We ran r2SCAN+rVV10 on r2SCAN geometries on cleavage along a (0001) plane decorated with H interstitials in hexagonal SiC (P6_3mc) (4H polytype, 6.1 H per nm² or 1 per 2 primitive cells of the plane, neutral cell, cut between atomic planes 1.89 Å apart, with Si outermost on one side and C on the other) (remark: not checked against measurements) and found that its critical stress σ_c for rigid cleavage, estimated at the r²SCAN peak-stress opening is 27.6 GPa and its estimated change in peak cohesive stress (σ_max − σ_max,pure)/σ_max,pure at the r2SCAN peak-traction opening is -52.5 %.